First-principles data

According to r²SCAN+rVV10 with dielectric-dependent hybrid r²SCAN band edges, cubic InP(110) grown on tetragonal AgInS$_2$(110), lattice match 2 (remark: not checked against measurements) has a valence band lineup (film measured from the substrate) of 0.54 eV and a conduction band lineup (film measured from the substrate) of 0.32 eV.
At the r²SCAN+rVV10 with HSE06 band edges level, cubic CeO$_2$(110) grown on cubic InSb(110) shows a valence band lineup (film measured from the substrate) of -2.97 eV and a conduction band lineup (film measured from the substrate) of 0.42 eV.
At the r²SCAN+rVV10 with HSE06 band edges level, cubic Ba$_2$MgWO$_6$(110) grown on tetragonal Si$_3$Ge(112) [diamond structure (110)] shows a valence band lineup (film measured from the substrate) of -3.89 eV and a conduction band lineup (film measured from the substrate) of -0.42 eV.
At the r²SCAN+rVV10 level, cubic Si(110) grown on cubic CuCl(110) (remark: this method missed its lab check) shows a valence band lineup (film measured from the substrate) of -0.02 eV and a conduction band lineup (film measured from the substrate) of -0.16 eV.